First-principles data

## ReAgF6 (R-3), neutral Ag interstitial, 32-atom cell, from the pure elements
r2SCAN meta-GGA results
remark: doubtful: it includes the strain energy of another functional's geometry
E_f: 0.1 eV